Simulation summary

Q: What does DFT-PBE give for a Ta-for-Hf substitution (Ta(Hf)) in ZrHfSi2O8 (I-4m2) (1/4 substitution) (remark: doubtful)?
A: The largest on-site spin moment is 0.451 Bohr magnetons.

Task: estimate the r²SCAN+D3(BJ) result for a Se-for-Cl substitution (Se(Cl)) in vanadium(III) oxychloride (VOCl) (Pmmn) (25% Se doping, +1.5% biaxial strain in the (001) plane) (remark: doubtful: the result may have an error that comes from the set-up or the analysis).
Answer: largest on-site spin moment 1.391 Bohr magnetons

Task: estimate the DFT-r2SCAN result for a neutral N vacancy (V(N)) (site 5 of 8) in Ge5SnN8 (Pm) (28-atom supercell).
Answer: largest on-site spin moment 0.088 Bohr magnetons

Q: What does DFT-HSE06 give for a two-dimensional crystal of GaCrS2Br2 (Pmm2) (number of layers: 2)?
A: The largest on-site spin moment is 3.081 Bohr magnetons.